Simulation summary

Compound; Space group; Functional; Result
La₂Y₃In; No. 65; r²SCAN; calculated band gap 0.00 eV
Sc₅CBi₂Sb; No. 123; r²SCAN; "avg. Bader vol. (Sc) 12.3 Å³; avg. Bader vol. (C) 16.7 Å³; avg. Bader vol. (Bi) 40.9 Å³; avg. Bader vol. (Sb) 45.2 Å³"
CuZn4Al; Fmmm; r²SCAN; "NN Cu–Al separation 2.37 Å; NN Cu–Zn separation 2.53 Å"
YAu₂Ga₂; No. 139; r²SCAN; "mean atoms-in-molecules (AIM) charge on Y 1.79 e; mean atoms-in-molecules (AIM) charge on Au -0.99 e; mean atoms-in-molecules (AIM) charge on Ga 0.10 e"
SrMgGa₃; No. 119; r²SCAN; "modulus of the magnesium nuclear quadrupole coupling e²Qq/h 6.77 MHz; Mg NQR frequency ν_NQR (highest line) 2.03 MHz"
KCdBe₂F₈; No. 12; r²SCAN; energy offset to the valence-band maximum of the other spin channel 0.01 eV
C₁₂H₁₂N₂O₄; No. 2; r2SCAN+rVV10; volume 9.0 Å3/atom
CrMnAl2; P4mm; r²SCAN; "reflectance at 450 nm 49 %; reflectance at 550 nm 51 %; reflectance at 633 nm 54 %; reflectance at 650 nm 55 %"
Y₄TeSeS₂; No. 10; HSE06; calculated band gap 0.00 eV
Ba₃Mg₂Bi₄; No. 12; r2SCAN+rVV10 shifted to the HSE06 gap; "n(0) 5.33; high-frequency dielectric constant ε∞ 28.4; refractive index at 589 nm 3.61; long-wavelength birefringence 2.025; birefringence at 589 nm 0.647; direct absorption edge (α = 1 μm⁻¹) 0.34 eV"
HfTiPt₆; No. 123; r²SCAN; "G 119 GPa; Young's modulus (Y) 309 GPa; Poisson's ratio 0.30; density 18.6 g/cm³; hydrostatic bulk modulus 255 GPa; universal anisotropy 0.21"
CaTiWO6; P-31c; r2SCAN shifted to the HSE06 gap; "n(0) 2.11; high-frequency dielectric constant ε∞ 4.47; refractive index at 589 nm 2.18; long-wavelength birefringence 0.162; birefringence at 589 nm 0.183; Vd 24"